Calculated properties

compound, space group, system, method, remark, result
TiTaCu, P4/nmm, -, EAM (force field), -, elastic modulus C44 70.37 GPa; Poisson's ratio νH in the Hill approximation 0.333; longitudinal sound speed in the polycrystalline material 3.994 km s⁻¹; polycrystalline transverse sound velocity 1.997 km s⁻¹; Debye temperature ΘD from the average sound velocity 263.8 K
CsRbAuCl (112̄0) surface, R3m, 14.4 Å film, PBEsol, -, E_vac − E_VBM 4.64 eV
double perovskite MgLa₂RhO₆ (010) surface, -, 8.4 Å film, PBEsol, -, N(E) within ~0.2 eV of EF 0.447 states/eV per atom; spin polarization around the Fermi energy -68.87 %; largest single-site spin moment (m_max) 0.502 Bohr magnetons
ordered Hf₀.₂₅Zr₀.₅Ti₀.₂₅N, C2/m, "neutral V_Ti, 32-atom cell", r2SCAN, -, N(E) within ~0.4 eV of EF 0.304 states/eV per atom
Zr₃Au₂Zn₄, -, "(001) slab, about 14 Å thick ({10-11} on the underlying hexagonal axes), with Hg for the outermost Zn", HSE12s, -, WF 4.37 eV
GaAl₅, P3̄m1, -, r2SCAN, -, N(E) within ~0.4 eV of EF 0.378 states/eV per atom
FeCo4Pd3Pt3Cu, Pm, -, HISS, doubtful: the cell isn't fully relaxed, total magnetic moment per atom 1.22 Bohr magnetons per atom
TiRhCoSn, F4̄3m, -, PBEsol+DMFT, not the ground state, largest paramagnetic-state d-shell local moment at long times 1.065 Bohr magnetons; maximum instantaneous local moment of a d shell 1.588 Bohr magnetons